Calculated properties

PBE0-D3(BJ) on r²SCAN+rVV10 geometries run on standard-density a-SiO2 network prepared by the bond-switch technique, reaction Si-O + H2O → Si-OH + H-O of one molecule with one Si-O bond, lowest-lying among such bonds considered (remark: barely checked against measurements; the glass is a bond-switching model; probably about 0.2 eV too low, to judge by coupled cluster on molecules; the attacked bond doesn't fully break) finished: transition-state energy relative to the gas-phase molecule and pristine glass = 0.38 eV
LAK on r²SCAN geometries run on amorphous phase of InGaZnO4 (3 K/ps quench), Ga atom (bonded to 4 O; 2.40 Å from the defect) at interstitial H (charge +1; as a hydroxyl; nearest metals Ga at 2.4 Å, In at 2.6 Å, Zn at 2.7 Å, Zn at 2.7 Å and Ga at 2.9 Å) (remark: such values missed their lab check; a learned potential made the glass; the sign means little, as η is near 1) finished: C_Q (e²qQ/h) of ⁷¹Ga = -18.1 MHz